First-principles data

formula & space group & case & theory & remark & ε(0) \\
\hline
Sr$_3$Ca$_3$GeO$_8$ & C2/m, No. 12 & -1.5% biaxial strain in the (001) plane & r2SCAN meta-GGA & - & 16.2 \\
BaPdO$_3$ & P6$_3$mc, No. 186 & +1.2% uniaxial strain along [11-20] & r2SCAN meta-GGA & - & 15.1 \\
Na$_2$TlBiIBr$_5$ & P1, No. 1 & - & DFT (PBEsol) & - & 12.1 \\
NaClF$_2$ & C2/m, No. 12 & - & r2SCAN meta-GGA & - & 7.4 \\
CdZn$_3$SeTe$_3$ & R3m, No. 160 & at 4 GPa & DFT (PBEsol) & doubtful & 10.6 \\
Bi$_2$O$_2$S & Pnnm, No. 58 & at 16 GPa & DFT (PBEsol) & doubtful & 50.9 \\
Hf$_3$PbO$_8$ & Immm, No. 71 & -3% biaxial strain in the (001) plane, other dimensions held & r2SCAN meta-GGA & - & 21.9 \\
Ba$_4$BiAs$_3$O$_{10}$ & P1, No. 1 & - & r2SCAN meta-GGA & - & 18.3 \\
Rb$_2$AgAsF$_6$ & Fm-3m, No. 225 & - & N12 & - & 16.4 \\
GaAsO$_4$ & I-4, No. 82 & - & DFT (PBEsol) & - & 5.2 \\
LaCN$_2$I & P2$_1$/m, No. 11 & - & r2SCAN meta-GGA & - & 15.6 \\
Ge$_2$CN$_4$ & Aea2, No. 41 & on the lattice of Si2CN4 & DFT (PBEsol) & - & 8.2 \\
ZrTi$_2$O$_6$ & Cm, No. 8 & at 5 GPa & r2SCAN meta-GGA & - & 31.3 \\
CsYCdBr$_6$ & P312, No. 149 & - & DFT (PBEsol) & - & 7.3 \\
MoN$_2$ & P6$_4$22, No. 181 & - & r2SCAN meta-GGA & doubtful & 57.0 \\
SrGeSeO$_6$ & P312, No. 149 & on the lattice of SrGeTeO6 & DFT (PBEsol) & - & 12.3 \\